Calculated properties

interstitial O at the Σ3 (111)[1-10] symmetric tilt grain boundary in diamond-cubic Si, charge 0, one solute atom per 1.16 nm² / DD-PBE0 (remark: not checked against measurements) / solute trapping energy at the most stable trap site relative to an interstitial site in bulk Si, negative if trapped: -0.03 eV